Calculated properties

Si dangling bond (three O back bonds) near the SiO2/Si(001) interface (model 4), 3.3 Å into the amorphous SiO2 from interface 1, total charge 0, reaction: Si• + HF → Si-F + H
functional: LC-ωPBE
remark: one path at one site in one model; the released atom ends up bonded, not free; the reactants have a lower arrangement; not checked against measurements
forward energy barrier: 1.12 eV